formula  symmetry  system  functional  remark  result
wurtzite GaN  P63mc  S on N's site next to a vacancy of Ga, charge -1, spin 1/2, about C1 symmetry, nucleus: S with 3 Ga at 2.24 to 2.27 Å, part of the defect, 3.08 Å from the atom with the most spin  PBEsol on HSE06 geometries  -  ³³S NQCC 7.34 MHz; Voronoi spin population of the atom 0.015 electrons
low quartz (SiO2)  -  defect pair of S incorporated on the O sublattice and Hf incorporated on the Si sublattice, charge +3, spin 1/2, about C1 symmetry, nucleus: S with 1 O at 1.58 Å and 1 Si at 2.34 Å, part of the defect and with the most spin  HSE06  the sign means little, as η is near 1  ³³S NQCC 37.1 MHz; quadrupolar asymmetry parameter ηQ 0.99